Calculated properties

Compound & Space group & Case & Method & Remark & Result \\
\hline
an O vacancy near the interface of SiO2 on Si(001) & - & 0.1 Å into the Si from interface 1, total charge +1, reaction: Si-H-Si → Si-Si + H on a nearby anion & HSE06 + transition-state theory with a kT/h prefactor & one path at one site in one model; more than one step, with one saddle converged; not checked against measurements & log10 of the forward rate constant (s⁻¹) from the ZPE-corrected barrier at 125 °C -3.2; log10 of the forward rate constant (s⁻¹) from the ZPE-corrected barrier at 400 °C 3.6 \\
Ce_Ga-substituted α-Ga$_2$O$_3$ (R-3c) at an Ce fraction of 1.56% on the Ga site, 6.5×10²⁰ cm⁻³ & - & periodic charge-neutral doping, pristine r2SCAN lattice constants, SOC not included & DFT (r2SCAN) & not checked against measurements; dopant states pin the Fermi level, so the carrier count is an estimate & mean energy of the second-lowest majority-spin Ce f level in the conduction band (above the valence band edge) 5.14 eV; bottom of the second-lowest majority-spin Ce f level in the conduction band (above the valence band edge) 5.10 eV; top of the second-lowest majority-spin Ce f level in the conduction band (above the valence band edge) 5.25 eV; filling of the second-lowest majority-spin Ce f level in the conduction band 0.0 %; share on Ce of the second-lowest majority-spin Ce f level in the conduction band 89 % \\
amorphous Ga-Zn oxide (Ga:Zn = 5:1) & - & O atom (neighbours Ga at 1.87 Å (which has 4 O), Ga at 1.88 Å (5 O), Ga at 1.89 Å (4 O); 2.45 Å from the defect) at an O vacancy (charge 0; the missing O was bonded to 2 Ga and 1 Zn; nearest metals Ga at 1.3 Å, Zn at 1.8 Å, Ga at 2.4 Å, Ga at 2.9 Å and Zn at 3.5 Å), 1 eV broadening, energy scale calibrated to ZnO's measured peak & r2SCAN with a full core hole & such values missed their lab check; a learned potential made the glass & photon energy at which the O K-edge absorption cross section first reaches 0.25 Mb 532.97 eV; center of mass of the O K-edge XAS spectrum between 528 and 548 eV 538.81 eV; energy position of peak 1 of 2 in the O K-edge X-ray absorption near-edge structure 535.0 eV; O K-edge absorption peak energy (2nd of 2 peaks) 539.0 eV \\
step HF* → F* + H* on the Si-terminated Mo$_3$Si(110) surface with a F precoverage of 17.7 nm⁻² & - & lateral cell area: 1.35 nm² & optB88-vdW//rev-vdW-DF2 & the same calculation in rev-vdW-DF2 missed its lab check on clean surfaces' barriers; the surface itself rearranges; the barrier may be too high, as the path starts above the reactants' lowest state; the layer rearranges into a higher form than its reference, and a lower one may exist & forward activation barrier from the adsorbed reactant 1.97 eV \\
dimerized Si(100)-(2×1) slab with one Si–OH and one Si–H bond per dimer (all Si–OH on the same side of the row) & - & band of the Mo-O stretch of O bonded to Mo and Si (mixed with the Si-O stretch of O bonded to Mo and Si; one mode per cell) at the reacting site after the step O-H* + MoO2Cl2 → O-MoO2Cl* + HCl, A$_{cell}$ = 1.2 nm² & r2SCAN+rVV10 & not checked against measurements; the product may have lower forms & out-of-plane IR intensity per cell 0.4 km/mol \\
the first transition state in the aqueous cleavage of the Si-N bond of Si(OSi(OH)3)(OH)2-NHSiH3 (a cluster model of nitride with silica on it) by H2PO4⁻ & - & 3 further explicit waters, etchant at 1 mol/L, associative path; at this point: Si-O forms & B3LYP-D4/C-PCM & - & Si(central)–N(leaving) bond length 1.879 Å; magnitude of the imaginary wavenumber 66 cm^-1; forming Si–O bond distance 2.536 Å; angle between the forming bond and the leaving-group bond 177 ° \\
monoclinic HfO$_2$ & P2$_1$/c & Si$_{\mathrm{Hf}}$-Ti$_{\mathrm{Hf}}$ associate, charge +1, spin 1/2, about C1 symmetry, nucleus: O with 3 Hf at 2.07 to 2.18 Å and 1 O at 2.16 Å, 2.16 Å from the atom with the most spin & r2SCAN on HSE06 geometries & a lower, rearranged state exists; in a test radical the isotropic part was over 25% off the all-electron value & ¹⁷O isotropic hyperfine coupling constant -94.0 MHz; axial component of the ¹⁷O hyperfine tensor, (A∥ − A$_{iso}$)/2 -75.0 MHz \\
gas-phase ligand exchange MoOF$_4$ + CH$_3$CH(CH$_3$)OH → MoO(CH$_3$CH(CH$_3$)O)F$_3$ + HF & - & - & ωB97X-D3(BJ) & - & d(Mo-F) for the reacting bond of reactant 1 1.84 Å; first-reactant Mayer bond order for the Mo–F bond that undergoes reaction 0.90; Hirshfeld stockholder charge of the first reactant's molybdenum atom 1.13 e; r(H-O) for the reacting bond of reactant 2 0.96 Å; H-O Mayer BO (reacting bond, reactant 2) 0.98 \\
O interstitial near the Al$_2$O$_3$/4H-SiC(0001) interface & - & 0.4 Å into the amorphous Al2O3 from interface 2, the C face, (000-1), of 4H-SiC against Al2O3, bonded to 3 Si at charge +2, bonded to 2 Al + 1 C at charge -2, Fermi level at the VBM of 4H-SiC, against O2 molecules & DFT (r2SCAN) & one site in one model; not checked against measurements & ΔH$_f$ (q = 0) -1.41 eV \\
(110) face of bare copper & - & ordered monolayer of the phosphonic acid C10H6F17O3P (R-PO(OH)2 → RPO3H* + ½ H2, R = 1H,1H,2H,2H-perfluorodecyl), surface density 3.72 molecules per nm², 2 in each cell & rev-vdW-DF2 & this kind of calculation missed its lab check; such tilts were far too large & mean chain tilt from the substrate normal 25 ° \\
GaN & - & K$_{\mathrm{Ga}}$, charge 0, spin 1, about Cs symmetry, nucleus: Ga with 4 N at 1.93 to 1.94 Å, 1.94 Å from the atom with the most spin, mean of 2 alike & r2SCAN on HSE06 geometries & the isotropic part lacks core polarization; in a test radical the isotropic part was over 25% off the all-electron value & isotropic hf interaction constant a of ⁶⁹Ga -45.7 MHz; axial hyperfine coupling constant b of ⁶⁹Ga (with A∥ = a + 2b) -0.82 MHz \\
the gas-phase reaction Hf(MeCp)2(CH3)2 + cyclo[CH2SiH2CH2SiH2] → Hf(CH2SiH2CH2SiH2(cyclo[CHCHCHCHC(CH3)]))(MeCp)(CH3)2 & - & second reactant: a molecular model of a carbosilane ring of two Si; surface modeled: a low-k organosilicate & transition-state theory with Eckart tunneling on ωB97M-V//ωB97X-D3(BJ) & not checked against measurements; another of the model's groups binds in the highest saddle, which may lie too low; part of the path wasn't followed, so the barrier may be higher & decadic logarithm of the fraction of reactive collisions in the infinite-pressure limit at 100 °C -37.1; decadic logarithm of the fraction of reactive collisions in the infinite-pressure limit at 200 °C -30.7; decadic logarithm of the fraction of reactive collisions in the infinite-pressure limit at 300 °C -26.5; decadic logarithm of the fraction of reactive collisions in the infinite-pressure limit at 400 °C -23.6 \\